Simulation summary

Formula, Space group, Case, Method, Remark, Substitution energy [eV]
Mg3RuZn8, P3m1, "Cd substituting for Mg (next to 1 Mg, 3 Ru and 12 Zn), 1 in 9", r²SCAN+SOC, -, 0.8
La1 Sc1 Zn2, "P4/mmm, #123", "Ca-on-La substitution (Ca_La), on 1 of 8 sublattice sites", PBEsol, -, 0.1
Hf3Zr3CN3, P1, "Sn substituting for Zr (next to 2 C and 4 N), 1 in 9", BEEF-vdW, doubtful: it includes the strain energy of another functional's geometry, 5.5
Pd3 V2, "I4/mmm, #139", "Pt-on-Pd substitution (Pt_Pd) (next to 4 Pd and 8 V), on 1 of 15 sublattice sites", MACE-MPA-0 (machine-learned potential), -, -0.8
Ca5Au2, P-1, "Hf substituting for Ca (3-fold site), 1 in 20", rMS-RPBEl, doubtful: it includes the strain energy of another functional's geometry, 1.6
Mo3 Re1 S6 Te2, "P1, #1", "I-on-S substitution (I_S) (site 6 of 6), on 1 of 12 sublattice sites", r²SCAN+D3(BJ)-ATM+SOC, doubtful: it includes the strain energy of another functional's geometry, 1.5
stannite Cu2HgSnS4, -, "As-on-Sn substitution (As_Sn), on 1 of 4 sublattice sites", HSE06, doubtful: it includes the strain energy of another functional's geometry, 2.1
Mg1 Ni2, "Fd-3m, #227", "Co-on-Ni substitution (Co_Ni), on 1 of 16 sublattice sites", HSE06, doubtful, -3.0
Pd3 Se2, "Cmcm, #63", "Cl-on-Se substitution (Cl_Se) (8-fold site), on 1 of 12 sublattice sites", MACE-MPA-0 (machine-learned potential), -, 0.4
Pd3 Se4, "R-3m, #166", "Te-on-Se substitution (Te_Se) (site 1 of 2), on 1 of 16 sublattice sites", r²SCAN, doubtful: it includes the strain energy of another functional's geometry, 0.0
Ga2 In1 La4, "R-3m, #166", "Si-on-In substitution (Si_In), on 1 of 4 sublattice sites", SG4, doubtful: it includes the strain energy of another functional's geometry, -0.1
Te4 Zr5, "I4/m, #87", "Ca-on-Zr substitution (Ca_Zr) (12-fold site), on 1 of 15 sublattice sites", PET-OMAD-S (machine-learned potential), -, 1.1
Ba2 Ca1 O6 Ta1, "C2/m, #12", "Na-on-Ca substitution (Na_Ca), on 1 of 4 sublattice sites", PBEsol, -, 5.1
Sb4 Se3, "C2/m, #12", "Cl-on-Se substitution (Cl_Se) (site 3 of 3), on 1 of 18 sublattice sites", PET-OMAD-S (machine-learned potential), doubtful: it includes the strain energy of another functional's geometry, -0.2
tantalum diboride (TaB2), "P-3m1, #164", "Mg-on-Ta substitution (Mg_Ta), on 1 of 18 sublattice sites", PET-OMat-S (machine-learned potential), -, 0.6
Al2 Ga1 N6 Sc3, "P3m1, #156", "C-on-N substitution (C_N) (site 6 of 6), on 1 of 18 sublattice sites", BEEF-vdW, doubtful: it includes the strain energy of another functional's geometry, 3.5
orthorhombic perovskite NbKO₃, -, "rubidium at the potassium position, 1 in 6", r²SCAN-L, doubtful: it includes the strain energy of another functional's geometry, 0.4
C1 Hf1 N4 Zr4, "I4mm, #107", "Nb-on-Zr substitution (Nb_Zr) (site 3 of 4), on 1 of 20 sublattice sites", HSE06, -, 1.5
stannite-type CZTSe, -, "Au-on-Cu substitution (Au_Cu), on 1 of 8 sublattice sites", HSE06, doubtful: it includes the strain energy of another functional's geometry, 0.9
Ca1 Ir1 O6 Sr3, "R-3c, #167", "S-on-O substitution (S_O), on 1 of 24 sublattice sites", MACE-MPA-0 (machine-learned potential), -, 2.6
strontium orthostannate (Sr2SnO4), "P42/ncm, #138", "Cd-on-Sr substitution (Cd_Sr), on 1 of 8 sublattice sites", LAK, doubtful: it includes the strain energy of another functional's geometry, 4.0
2H-barium nickelate, "P63/mmc, #194", "Ca-on-Ba substitution (Ca_Ba), on 1 of 6 sublattice sites", PBEsol, -, 0.7
KCd4P3, R-3m, "Zn substituting for Cd (3-fold site), 1 in 16", r²SCAN+D4, -, -0.2
SnPSe3, P21/c, "Te substituting for Se (site 2 of 3), 1 in 24", PET-OMAD-S (machine-learned potential), -, 0.4